Formula & Case & Theory & Remark & Equilibrium trap charge state with E$_F$ at E$_v$ of a-InGaZn$_4$O$_7$ [e] & Most stable charge state when E$_F$ lies at the CBM of a-InGaZn$_4$O$_7$ [e] \\
\hline
Ga interstitial near the amorphous Al$_2$O$_3$/amorphous InGaZn$_4$O$_7$ interface & a-InGaZn$_4$O$_7$, 1.0 Å from interface 1, bonding 5 O (charge +3) / 3 O + 1 Zn (charge +1) & TASK & one site in one model; shallow levels aren't counted; includes a wider rearrangement of the stack; the defect moves or rebonds away from this site & 3 & 1 \\